Simulation summary

| compound | case | theory | remark | result |
|---|---|---|---|---|
| 5-layer stack of BN in Ab Bc Ca Ab Ba stacking | stacking written from the bottom layer up, anion sites capitalized | DFT (LDA) | not checked against measurements | valence band maximum with respect to the top-surface vacuum level -5.691 eV; EC − E_vac,top -1.971 eV |
| a 5-layer stack of WSe2 in AbA CaC BcB CaC AbA stacking | sites lettered from the bottom, anions in capitals | optB86b-vdW | not checked against measurements | valence band maximum with respect to the top-surface vacuum level -5.110 eV; EC − E_vac,top -4.025 eV |
| ML SnSe (structure type: SnS) | +4% zigzag strain, transverse lattice parameter fixed, optimized from a polar starting geometry | HSE06 on r2SCAN+rVV10 geometries | not checked against measurements | valence band maximum relative to the vacuum above (at 0.78 of the way from Γ to X) -5.026 eV; conduction band minimum relative to the vacuum above (at 0.80 of the way from Γ to X) -3.280 eV |
| bilayer of PtSSe (S-Pt-Se from the bottom) on H-MoTe2 in AbA BcA stacking | site order bottom to top, uppercase = anion, coherently strained layers | rev-vdW-DF2 with spin-orbit coupling | not checked against measurements | valence band edge Ev relative to the upper vacuum level (at fractional position 0.17 along the line from Γ to K) -4.807 eV; wavefunction weight on layer 1 from the bottom at the valence band edge Ev 67 %; wavefunction weight on layer 2 from the bottom at the valence band edge Ev 33 %; conduction-band minimum (CBM) located 0.77 of the way from Γ to K, measured from the upper-surface vacuum level -4.363 eV; fraction of the CBM probability density in layer 1 from the bottom 12 %; fraction of the CBM probability density in layer 2 from the bottom 88 % |
| 5-layer stack of WS2 in AbA BcB CbC BaB AcA stacking | stacking written from the bottom layer up, anion sites capitalized | r2SCAN+rVV10 | not checked against measurements | E_VBM(Γ) − E_vac (top side) -5.406 eV; wavefunction weight on layer 1 from the bottom at the valence band edge Ev 2 %; wavefunction weight on layer 2 from the bottom at the valence band edge Ev 13 %; wavefunction weight on layer 3 from the bottom at the valence band edge Ev 31 %; wavefunction weight on layer 4 from the bottom at the valence band edge Ev 40 %; wavefunction weight on layer 5 from the bottom at the valence band edge Ev 14 % |
| bilayer of MoSSe (S-Mo-Se from the bottom) in AbA CaC stacking | stacking written from the bottom layer up, anion sites capitalized | optB86b-vdW | not checked against measurements | valence band maximum with respect to the top-surface vacuum level -4.654 eV; EC − E_vac,top -3.787 eV |
| AbC/AcB structure of antiparallel (AP) bilayer SnSe2 | at 2 GPa vertical pressure, sites listed from the bottom up, capitals for anions | rev-vdW-DF2 | not checked against measurements | valence band maximum with respect to the top-surface vacuum level -6.041 eV; EC − E_vac,top -5.510 eV |
| bilayer heterojunction with a BN top layer and a polar CuBiP2Se6 bottom layer | cells: √7×√7 on 1×1, rotation: 19°, strained to fit: polar layer, its dipole: toward BN, its contact side: with Cu | optB86b-vdW | not checked against measurements | valence band maximum with respect to the top-surface vacuum level -5.516 eV; EC − E_vac,top -4.338 eV |